DFT results

crystal	space group	theory	absorption cross section per unit volume of a small sphere in water from 400 to 700 nm [μm²/μm³]	absorption cross section per unit volume of a small sphere in water from 700 to 1350 nm [μm²/μm³]
ScMgSn	P63/mmc	r2SCAN	14	6.0
ZnCu₂Zr	F4̄3m, cubic	r2SCAN	16	6.4
C15 Ir₂Ca	-	r2SCAN	9.3	2.4
Fe₅Ti₄Hf	P4/mmm, tetragonal	r2SCAN	6.8	2.6